Computed values

| Compound | System | Functional | Remark | Equilibrium defect charge state across the full band gap of GaN [e] |
|---|---|---|---|---|
| O_N centre near the interface of Al2O3-capped GaN(0001) | 1.1 Å deep in GaN from interface 2, the N-polar (000-1) face of GaN in contact with Al2O3, coordinated by 1 Al and 3 Ga | HSE06 hybrid DFT | one site in one model; shallow levels aren't counted | 1 |